First-principles data

Compound, Space group, Case, Functional, Remark, Result
Zr₃N₂, R3̄c, isolated Ni solute atom, r2SCAN, -, heat of solution of Ni 1.11 eV; heat of solution of Ni at saturation 1.98 eV; change of volume by one atom of Ni 13.0 Å³
Gd2BiO2, I4/mmm, "neutral O vacancy, O-rich", r2SCAN, -, defect formation energy 6.21 eV
BiNbO4, P-1, -, "the study of doping limits (r²SCAN, against HSE06's band edges)", -, p-type doping limit above the valence-band top 1.10 eV
RhZrGe, Pnma, -, RPBE, −1.49 eV on another face, adsorption energy of CO by RPBE -1.728 eV
BeZnSi₂N₄, Pc, -, HSE06+D3, -, energy of formation -1.16 eV/atom
monoclinic double perovskite NiSr₂TeO₆, -, -, HSE06, -, energy of formation -2.05 eV/atom
Bi4SeS5, C2/m, (001) surface, r2SCAN, -, adsorption energy of whole H2 in r2SCAN -0.06 eV
In₂CdGeAs₄, I4̄, (1 0 2) slab, RPBE, -, adsorption energy of N by RPBE 1.81 eV